First-principles data

r2SCAN ΔSCF run on 4H-SiC in P63mc, B on C's site next to B on Si's site, 4H polytype, charge 0, on the C site with 4 Si at 1.89 Å and the Si site with 4 C at 1.89 to 1.90 Å, atom: B with 3 C at 1.64 to 1.65 Å, part of the defect (remark: such values missed their lab check, which had only other elements) finished: core-level B 1s binding-energy shift (relative to B on Si's site at charge -1) = 0.88 eV, initial-state part of the B 1s shift (relative to B on Si's site at charge -1) = 0.90 eV, final-state (screening) part of the B 1s shift (relative to B on Si's site at charge -1) = -0.02 eV
HSE06 ΔSCF on r2SCAN geometries run on cubic boron nitride, complex formed by a C dopant on a B site and a C dopant on a N site, charge 0, atom: B with 3 N at 1.57 to 1.58 Å and 1 C at 1.58 Å, 1.6 Å from the defect (remark: such values missed their lab check, which had only other elements) finished: core-level B 1s binding-energy shift (relative to the perfect crystal) = -1.17 eV
PBEsol ΔSCF on r2SCAN+rVV10 geometries run on bare, unpassivated (100) TiN, B atom (in BH2; bonded to 2 H, and to N and Ti of the surface) of the adsorbed product of the step BH3 → BH2* + H*, adsorbate coverage of 0.86 per nm² (remark: not checked against measurements; the product may have lower forms) finished: core-level B 1s binding-energy shift (relative to B bonded to 3 H in gaseous BH3, after adding the adsorbate-free surface's work function) = -6.11 eV